DFT results

[CCSD(T)//ωB97X-D3(BJ)] gas-phase dissociation Si(nPr)(OMe) → Si(OMe) + nPr (remark: not checked against measurements): bond dissociation energy at 0 K = 2.99 eV
[DD-PBE0] vacant O site in amorphous In–Ga–Zn oxide (In:Ga:Zn = 3:2:1) (remark: a learned potential made the glass; not checked against measurements): standard deviation over samples of the transition level (+2/0, between each charge's most stable site) = 0.18 eV
[LAK + Boltzmann transport with a constant mean free path] tetragonal YAu2 (#139), cell and coordinates from the r²SCAN meta-GGA (remark: the same calculation in r2SCAN missed its lab check; the mean Hall coefficient's sign depends on the scattering that is assumed): ordinary weak-field Hall coefficient at 295 K (negative if electron-like) (field along a) = -1.53 ×10⁻¹⁰ m³/C, ordinary weak-field Hall coefficient at 295 K (negative if electron-like) (field along c) = 1.92 ×10⁻¹⁰ m³/C, ordinary weak-field Hall coefficient at 295 K (negative if electron-like) (averaged over directions) = -0.378 ×10⁻¹⁰ m³/C
[r2SCAN + T-matrix and Boltzmann transport] 4H-SiC, Ru-on-Si substitution (Ru_{Si}), 4H polytype, Si(h) site, q = 0, defect concentration 1×10²⁰ cm⁻³ (remark: this method missed its lab check): mean phonon-defect scattering rate from the mass change alone (2 THz) = 0.59 ns⁻¹, mean phonon-defect scattering rate from the mass change alone (3 THz) = 4.2 ns⁻¹, mean phonon-defect scattering rate from the mass change alone (4 THz) = 24 ns⁻¹, mean phonon-defect scattering rate from the mass change alone (6 THz) = 360 ns⁻¹, mean phonon-defect scattering rate from the mass change alone (8 THz) = 90 ns⁻¹, mean phonon-defect scattering rate from the mass change alone (12 THz) = 63 ns⁻¹
[r2SCAN+rVV10 on rev-vdW-DF2 geometries] H/Si(111) (1 ML, on-top sites), ordered monolayer of the alkene C10H20 (Si-H* + R-CH=CH2 → Si-CH2CH2R*, R = octyl), 3.13 molecules/nm², 2 per cell (remark: not checked against measurements): reaction energy per molecule (from the uncoated surface and the gas, negative if favourable) = -1.98 eV
[r2SCAN] interstitial O in amorphous Ga-Zn oxide (Ga:Zn = 1:5), charge -2, as an oxide ion, with O bonded to Ga at 1.94 Å, Zn at 1.96 Å, Ga at 1.99 Å, Zn at 2.08 Å (remark: a learned potential made the glass): highest harmonic wavenumber of the defect's atoms, with the host held = 581 cm-1, Bader charge of that O = -1.33 e
[LAK on r2SCAN geometries] a-InZnO (In:Zn = 2:1), Zn atom (bonded to 5 O at 1.94 to 2.26 Å), undefected host, quenched structure no. 1 (remark: such values missed their lab check; a learned potential made the glass): quadrupole coupling C_Q of ⁶⁷Zn = 21.9 MHz
[RPBE//r2SCAN+rVV10] Pt(111) with its terrace covered by 0.9 F per nm², etch step *PtF2 + *F → PtF3(g) (the Pt is an adatom, and takes F from the terrace), A = 1.07 nm² per surface cell (remark: not checked against measurements; its electronic state is in doubt): reaction energy (to the adsorbed products, before desorption) = -0.51 eV
[transition-state theory on r2SCAN+rVV10] phosphosilicate glass (PSG) with P:Si = 1:8 (Si32P4O74 model), reaction Si-O + HCl → Si-Cl + H-O of one molecule with one Si-O bond, for cleavage of one 1.63 Å bond selected for a low transition-state energy, where the attacked Si has 4 O neighbors and the departing O has 2 Si neighbors, with an Si–O–Si angle of 137° (remark: not checked against measurements; the glass is a bond-switching model; the highest of 2 saddles; rough, as the saddle's unstable mode wasn't resolved; no tunnelling or back reaction): log10 of the prefactor in s⁻¹ (including the zero-point term, 25 °C) = 10.7, log10 of the rate constant in s⁻¹ (once the molecule is beside the bond, 400 °C) = 2.9, log10 of the rate per bond in s⁻¹ (in equilibrium with the gas at 1 bar, 400 °C) = -0.9, log10 of the prefactor in s⁻¹ (including the zero-point term, 400 °C) = 11.3, log10 of the rate constant in s⁻¹ (once the molecule is beside the bond, 900 °C) = 6.6, log10 of the rate per bond in s⁻¹ (in equilibrium with the gas at 1 bar, 900 °C) = 1.8
[ωB97M(2)//PBE0-D3(BJ)] gas-phase reaction GeH3(OMe) → GeH3 + OMe (remark: not checked against measurements): bond dissociation enthalpy at 298 K = 366.7 kJ/mol
[LAK on r2SCAN geometries] a-InGaO (In:Ga = 1:5), Ga atom (bonded to 4 O; 3.99 Å from the defect) at an O vacancy holding one H (charge +1; as H on metal; the missing O was bonded to 3 Ga; nearest metals Ga at 1.8 Å, Ga at 2.2 Å, Ga at 2.3 Å, Ga at 2.8 Å and Ga at 3.4 Å) (remark: such values missed their lab check; a learned potential made the glass): quadrupole coupling C_Q of ⁷¹Ga = -12.6 MHz
[PBE0-D3(BJ)//ωB97X-D3(BJ)] gas-phase dissociative ionization e⁻ + C6H5Cl → Ph⁺ + Cl + 2 e⁻, parent molecule: chlorobenzene: thermochemical threshold energy at 0 K = 12.39 eV
[PBEsol on r2SCAN geometries] hexagonal Ti (#194), glide on (10-10) with slip vector 1/3[-12-10] (remark: not checked against measurements): unstable stacking fault energy (relaxed only along the normal) = 270 mJ/m²
[LAK ΔSCF on r2SCAN geometries] amorphous InGaZnO4 cooled from the melt at 270 K/ps, In atom (neighbours O at 2.04, 2.06, 2.08 and 2.14 Å; nearest metal Ga at 2.87 Å; 2.43 Å from the defect) at an O vacancy (charge +2; the missing O was bonded to 2 In and 1 Ga; nearest metals Ga at 1.9 Å, In at 2.4 Å, In at 2.6 Å, Ga at 3.5 Å and Ga at 3.5 Å) (remark: not checked against measurements; a learned potential made the glass; without the cell's charged background, about 0.2 eV higher per unit of positive charge): core-level In 3d binding-energy shift (relative to its element's mean in the defect-free film) = 0.35 eV
[r2SCAN-D4//ωB97X-D3(BJ)] gaseous Sn(dmamp)2, name: bis(1-dimethylamino-2-methyl-2-propoxo)tin (remark: not checked against measurements; the ion is at best metastable): adiabatic electron affinity (the anion is rearranged) = -0.07 eV, anion vertical detachment energy (the anion is rearranged) = 1.14 eV
[ωB97X-D3(BJ)] gas-phase reaction Ru(C2H5)Cp(CO)2 + Si(OH)(OSiH3)3 → RuCp(OH)(CO)2 + Si(OSiH3)3(CH2CH3), second reactant: a molecular model of a lone silanol; surface modeled: silica: activation entropy at 298 K and 1 bar (from separated reactants, singlet path) = -246.1 J/(mol K), zero-point contribution to the activation enthalpy (from separated reactants, singlet path) = 2.9 kJ/mol